Computed values

Task: estimate the HSE06, with the vacuum from r²SCAN result for the (0001) surface of ilmenite-type CaPbO3 in R-3 (against: water).
Answer: ionisation energy by HSE06 5.32 eV and electron affinity by HSE06 2.39 eV

Q: What does HSE06, with the vacuum from r²SCAN give for the (10-14) surface of TlBO3 in R-3c (against: water)?
A: The ionisation energy by HSE06 is 7.95 eV and the electron affinity by HSE06 is 5.62 eV.

Q: What does HSE06, with the vacuum from r²SCAN give for the (011) surface of LiCaN in Pnma (against: water)?
A: The ionisation energy by HSE06 is 2.93 eV and the electron affinity by HSE06 is 0.53 eV.